Simulation summary

r²SCAN+U gives tetragonal MoTiBa2O6 (space group I4/mmm) a crystallographic density D<sub>x</sub> of 6.47 g cm⁻³ and an energy relative to competing phases of 6 meV/atom.
r²SCAN predicts that VReIr (space group Pnma) has a formation energy of -0.3 eV per atom.
DD-r²SCANH with spin-orbit coupling gives Au<sub>2</sub>TeS (space group Pmn2<sub>1</sub>) a DD-r²SCANH E<sub>g</sub>(min. direct) − E<sub>g</sub>(fundamental) of 0.48 eV.
r²SCAN predicts that CaMn<sub>2</sub>SbN (space group Cmcm) has a formation energy of -0.7 eV per atom.
GGA-PBE predicts that VPt3 (space group P63/mmc) has a maximum local magnetic moment of 0.80 μ_B, a volume magnetization μ<sub>0M</sub> of 0.00 T, a magnitude of the spin polarisation P at the Fermi energy of 0.0 % and an energy of the lowest non-ferromagnetic order relative to the ferromagnetic state of -1 meV per magnetic atom. In experiments on VPt3 (Cu3Au type, Pm-3m), the saturation moment per atom is 0.0253 μB (atomically ordered). In experiments on VPt3 (phase not stated), the ordered moment is 1 μB (for V, 1.7 K, atomically ordered).
HSE predicts that potassium trichloride (space group Pccm) has a computed direct gap E<sub>g</sub>^dir of 3.13 eV.
r²SCAN+U predicts that Cs<sub>2</sub>CuFeF<sub>6</sub> (space group Fm-3m) has a maximum local magnetic moment of 4.03 μ_B, a volume magnetization μ<sub>0M</sub> of 0.00 T and an energy of the lowest non-ferromagnetic order relative to the ferromagnetic state of -8.9 meV per magnetic atom.
PBE force theorem predicts that NiTcO<sub>3</sub> (space group R3c) (transition: Néel) has a θ<sub>CW</sub> (magnetic force theorem) of -778 K, a force-theorem magnon bandwidth of 230 meV and a magnon velocity from the magnetic force theorem of 67.9 km/s.
r²SCAN+rVV10 predicts that TlCdI<sub>2</sub>Cl (space group Pmc2<sub>1</sub>) has a cell volume per atom of 36 Å³ per atom.
r²SCAN predicts that Zr<sub>5</sub>FePt<sub>3</sub> (space group P6<sub>3</sub>/mcm) has a cell volume per atom of 19 Å³ per atom.
GGA-PBE predicts that EuAuCd (space group Pnma) has a maximum local magnetic moment of 6.77 μ_B, a volume magnetization μ<sub>0M</sub> of 0.00 T, a magnitude of the spin polarisation P at the Fermi energy of 0.0 % and an energy of the lowest non-ferromagnetic order relative to the ferromagnetic state of -2 meV per magnetic atom.
r²SCAN predicts that TaW<sub>3</sub>IrC<sub>4</sub> (space group P6<sub>3</sub>mc) has a formation energy of -0.1 eV per atom.